First-principles data

YCo2Al3Si2O12 (I41/acd, tetragonal) by r2SCAN+U -> formation energy per atom -2.97 eV/atom
λ-samarium borate by DFT-HSE06 -> theoretical density 6.14 g/cm³, decomposition energy (negative if stable) 41 meV per atom
hafnium disilicide (Cmcm, orthorhombic), interstitial He (He_i) by DFT-r2SCAN -> binding energy Eb of one inserted He atom -1.42 eV, excess volume of the cell with one added He atom over the pristine cell 4.9 Å^3, total magnetic moment of the cell with one extra He atom relative to the pristine cell 0.00 μB
Sr3IrO6 (R-3c, rhombohedral) by DFT-r2SCAN -> lowest optical phonon frequency ω_opt(Γ) 85 cm^-1, highest Γ-point phonon frequency without LO–TO splitting 704 cm^-1